[DD-r²SCAN] β-Ga2O3 in C2/m, N on O's site next to a vacancy of O, on the O site with 4 Ga neighbours at a mean 2.01 Å and the O site with 3 Ga neighbours at a mean 1.87 Å, net spin 0 μB at charge +3 and 1 μB at charge +2 (remark: a lower electronic state was found; the pair isn't bound at some charges; from an extrapolated curve; such barriers missed their lab check, and real ones can be far lower): E_b,n (classical, CC diagram, q = +3 before capture) = 0.00 eV, Marcus barrier for conduction-band electron capture by the +3 charge state = 0.05 eV
[HISS] monoclinic hafnia, hafnium-site calcium adjacent to interstitial fluorine (Ca_{Hf}–Fᵢ), spin-polarized, total moment 1 μB at charge state -2 and 0 μB at charge state -3, not the lowest-energy structure but a metastable one at charge state -2 (remark: one charge is never the lowest (negative U); such barriers missed their lab check, and real ones can be far lower): E_b,n (classical, CC diagram, q = -2 before capture) = 0.76 eV, Marcus barrier for conduction-band electron capture by the -2 charge state = 0.87 eV